Compound & Case & Theory & Distance from the Mo atom to its nearest neighbour, P (charge -1) [Å] & Displacement of the Mo atom from the lattice site (charge -1) [Å] \\
\hline
c-BP & Mo incorporated on the B sublattice (MoB) & HSE & 2.17 & 0.02 \\